Computed values

r²SCAN gives AlGeO<sub>3</sub> [P-31m] a change of the gap with temperature near 300 K at a fixed lattice, with r2SCAN's phonons of -0.573 meV/K.
r²SCAN predicts that rhombohedral Al<sub>4</sub>C<sub>3</sub> [R-3m] has a change of the gap with temperature near 300 K at a fixed lattice, with r2SCAN's phonons of -0.364 meV/K.